Calculated properties

* La2Cu2AsO2S (P4mm): r²SCAN states at the Fermi level per eV per atom of its element (La 5d) 0.043, states at the Fermi level per eV per atom of its element (La 4f) 0.018, states at the Fermi level per eV per atom of its element (Cu 3d) 0.23, states at the Fermi level per eV per atom of its element (As 4s) 0.014, states at the Fermi level per eV per atom of its element (As 4p) 0.70, states at the Fermi level per eV per atom of its element (O 2p) 0.017
* Ca8AsP5 (I-4): r²SCAN states at the Fermi level per eV per atom of its element (Ca 3d) 0.28, states at the Fermi level per eV per atom of its element (As 4s) 0.005, states at the Fermi level per eV per atom of its element (As 4p) 1.78, states at the Fermi level per eV per atom of its element (P 3p) 1.30
* BaSn₅ (P6/mmm): r²SCAN states at the Fermi level per eV per atom of its element (Ba 5d) 0.29, states at the Fermi level per eV per atom of its element (Sn 5s) 0.081, states at the Fermi level per eV per atom of its element (Sn 5p) 0.42
* Au₃Ga₄PtY₂ (P4̄m2): r²SCAN states at the Fermi level per eV per atom of its element (Y 4d) 0.84, states at the Fermi level per eV per atom of its element (Pt 5d) 0.43, states at the Fermi level per eV per atom of its element (Au 5d) 0.12, states at the Fermi level per eV per atom of its element (Ga 4s) 0.046, states at the Fermi level per eV per atom of its element (Ga 4p) 0.39
* La4InAl3 (R-3m): r²SCAN states at the Fermi level per eV per atom of its element (La 5d) 0.37, states at the Fermi level per eV per atom of its element (La 4f) 0.051, states at the Fermi level per eV per atom of its element (In 5s) 0.036, states at the Fermi level per eV per atom of its element (In 5p) 0.12, states at the Fermi level per eV per atom of its element (Al 3p) 0.17
* Hf₂N₃Ti₂ (C2/m): r²SCAN states at the Fermi level per eV per atom of its element (Hf 5d) 0.39, states at the Fermi level per eV per atom of its element (Ti 3d) 0.86, states at the Fermi level per eV per atom of its element (N 2p) 0.11
* Cu₂P (Fm3̄m): r²SCAN states at the Fermi level per eV per atom of its element (Cu 3d) 0.21, states at the Fermi level per eV per atom of its element (P 3p) 0.58
* NbNiZn2 (P4/mmm): r²SCAN states at the Fermi level per eV per atom of its element (Nb 4d) 0.98, states at the Fermi level per eV per atom of its element (Ni 3d) 0.66, states at the Fermi level per eV per atom of its element (Zn 3d) 0.019
* BaAgSi (P213): r²SCAN states at the Fermi level per eV per atom of its element (Ba 5d) 0.36, states at the Fermi level per eV per atom of its element (Ag 4d) 0.074, states at the Fermi level per eV per atom of its element (Si 3p) 0.54
* Fe₉HfV₂ (R3̄m): r²SCAN states at the Fermi level per eV per atom of its element (Hf 5d) 0.34, states at the Fermi level per eV per atom of its element (V 3d) 0.78, states at the Fermi level per eV per atom of its element (Fe 3d) 0.31
* PdSc₃Te₂Zr₃ (P6̄2m): r²SCAN states at the Fermi level per eV per atom of its element (Sc 3d) 0.79, states at the Fermi level per eV per atom of its element (Zr 4d) 0.99, states at the Fermi level per eV per atom of its element (Pd 4d) 0.15, states at the Fermi level per eV per atom of its element (Te 5s) 0.004, states at the Fermi level per eV per atom of its element (Te 5p) 0.068
* GaGeSc (Cmcm): r²SCAN states at the Fermi level per eV per atom of its element (Sc 3d) 0.81, states at the Fermi level per eV per atom of its element (Ga 4s) 0.045, states at the Fermi level per eV per atom of its element (Ga 4p) 0.38, states at the Fermi level per eV per atom of its element (Ge 4s) 0.031, states at the Fermi level per eV per atom of its element (Ge 4p) 0.21